HfRuMoN3 (I4mm), at 16 GPa
functional: DFT-PBEsol
electronic DOS in a window of about ±0.2 eV centered on the Fermi energy: 0.645 states/eV per atom

PdIr2 (I4/mmm), +0.8% (001) biaxial strain
functional: SCAN
electronic DOS in a window of about ±0.2 eV centered on the Fermi energy: 1.085 states/eV per atom
mean magnitude of the group velocity on the Fermi surface: 4.469 10⁵ m/s
strain energy per atom: 2.605 meV/atom
average in-plane stress (tensile positive): 3.773 GPa

CuPbO2 (P4/nmm), -1.6% (001) biaxial strain
functional: rev-vdW-DF2
electronic DOS in a window of about ±0.2 eV centered on the Fermi energy: 0.253 states/eV per atom
strain energy per atom: 6.473 meV/atom
average in-plane stress (tensile positive): -3.958 GPa

Pt2Pd2GeSn (Pmmm)
functional: DFT-PBEsol
electronic DOS in a window of about ±0.2 eV centered on the Fermi energy: 0.274 states/eV per atom